Computed values

crystal & symmetry & system & functional & remark & result \\
\hline
TlMgCsCl6 & P312 & - & HSE06 & - & theoretical band gap 3.76 eV \\
Sr2Fe3O3S2 & Pbam & neutral O vacancy (3-fold site), 40-atom cell, from the pure elements & PBEsol & - & ΔEf 3.54 eV \\
Al6TiSc & P4/mmm & Cd substitutional on Al (CdAl) (next to 8 Al, 2 Sc and 2 Ti), 1/24 substitution & PBEsol+DMFT & - & max. long-lived d moment (PM state) 0.153 μ_B; maximum equal-time d-shell moment 1.664 μ_B \\
(100) AlAgRuTi surface & I-4m2 & 5.6 Å thick film & PBEsol & - & theoretical band gap 0.00 eV \\
(100) AlIn2PSb2 surface & I-4m2 & 8.8 Å thick film & vdW-DF3-opt2 & - & E_vac − E_CBM 4.16 eV \\
(111) L1₂-ordered AgPd3 surface & - & 6.8 Å thick film & rMS-RPBEl & doubtful & N(E) within ~0.2 eV of EF 1.281 states/eV per atom \\
(11-20) In4Ag2Au3 surface & P3m1 & 6.7 Å thick film & PET-OMAD-S (machine-learned potential) & - & E_surf 0.74 J/m2 \\
Sr2P & Fd-3m & - & HSE06 & doubtful: it includes the strain energy of another functional's geometry & formation energy -0.97 eV atom⁻¹ \\
MoW3Cr9 & R3m & - & PET-OMat-S (machine-learned potential) & - & formation energy 0.09 eV atom⁻¹ \\
(110) Al2MnTi surface & P4/mmm & 5.9 Å thick film & PBEsol & - & net magnetization 0.52 μB per atom \\
Al4Cu2NiIr & Cmm2 & neutral Ir antisite on the Cu site (IrCu), simulation box of 32 atoms & HSE06 & - & N(E) within ~0.4 eV of EF 0.167 states/eV per atom \\
PtSn4S8Se2 & Cm & atomically thin sheet, 1 layer thick & HSE06+D3(BJ) & - & E_vac − E_CBM 4.67 eV \\
Pt4Co & - & film with its surfaces parallel to the (10-11) planes, approximately 7 Å thick, {733} in cubic notation, with iridium replacing the outermost platinum & PBEsol & - & N(E) within ~0.2 eV of EF 1.500 states/eV per atom; spin polarisation near the Fermi level -11.12 %; largest on-site spin moment 1.968 μ_B \\
(100) Ni4MnGe surface & C2/m & 7.5 Å thick film & HSEsol & doubtful & workfunction 4.05 eV \\
(311) cubic dicalcium stannide surface & Fm-3m & 11.3 Å thick film & PBEsol+D3(BJ) & - & workfunction 2.56 eV \\
ordered Hg0.5Zn0.5Se0.5Te0.5 & P3m1 & neutral vacancy on the Zn sublattice (VZn) (next to 3 Se and 1 Te), 32-atom host supercell, chemical potentials taken from the elemental phases & PBEsol & - & ΔEf 2.00 eV \\